Simulation summary

compound	space group	method	formation energy from the elements [eV/atom]	experiment
monoclinic CaBiO2Cl	P21/m	r²SCAN+rVV10	-2.3	-
hexagonal scandium aluminum oxide (ScAlO3)	P63/mmc	r²SCAN+rVV10	-3.6	-
rhombohedral Y2CI2	R-3m	optB86b-vdW	-1.1	-
monoclinic ordered Sr0.2Ca0.8O	C2/m	DFT-r2SCAN	-3.1	-
trigonal CsSbO3	P-31c	rev-vdW-DF2	-1.6	-
monoclinic chromium tungsten oxide (CrWO6)	P21	r²SCAN+rVV10	-2.0	-
cubic intermetallic ScCu2Al	Fm-3m	DFT-PBE	-0.4	-
IrAlSi	F-43m	DFT-r2SCAN	-0.7	-
Ba2CeNiO6	Fm-3m	r²SCAN+U	-2.6	-
orthorhombic thorium iridium silicide (ThIr3Si2)	Imma	DFT-r2SCAN	-1.0	-
AlVO4	P-1	DFT-r2SCAN	-2.9	-
orthorhombic Ag2SiO3	P212121	r²SCAN+rVV10	-1.6	-
Na2MoO4	Fddd	DFT-PBEsol	-2.1	Na2MoO4 (Fd-3m): formation enthalpy -1465 kJ/mol (298 K)
tetragonal intermetallic LuRhPd2	P4/mmm	DFT-r2SCAN	-0.7	-
rhombohedral indium hafnium sulfide (InHfS2)	R-3m	DFT-r2SCAN	-1.3	-
orthorhombic lead tin oxide (PbSnO2)	Pmma	r²SCAN+rVV10	-1.4	-